Calculated properties

Q: What does SCAN give for alpha-NaOH (Cmcm) (+1.5% biaxial strain in the (001) plane)?
A: The directional harmonic mean hole mass ⟨1/mh*⟩⁻¹ is 1.482 m0.